Simulation summary

Calculations on Cu1 Ga2 Mn1 (space group P4/mmm) with MACE-MPA-0 (machine-learned potential) (remark: without LO-TO splitting) yield a highest optical phonon frequency at Γ of 204 1/cm.
With MACE-MPA-0 (machine-learned potential), we obtain for Cd1 K2 (space group P6/mmm) (remark: without LO-TO splitting) a highest optical phonon frequency at Γ of 109 1/cm.